Computed values

When a free-standing 2D crystal of trigonal InSbSSe2 [P3m1, trigonal] (layer count 1) is calculated with HLE17, the hole effective mass (harmonic mean over directions) is 0.542 m_0. When monoclinic SrY2F8 [C2, monoclinic] is calculated with DFT (PBEsol) (remark: doubtful), the hole effective mass (harmonic mean over directions) is 2.674 m_0.